First-principles data

compound & space group & theory & remark & result \\
\hline
FeKSe$_3$ & R$\bar{3}$m & PBEsol & - & cell volume per atom 24.0 Å³ per atom \\
Fe3GaIn2 & P4/mmm & HSE06 & doubtful & DOS near E$_F$ (about ±0.2 eV) 0.242 states/eV per atom; spin polarisation in the vicinity of the Fermi level -25.25 % \\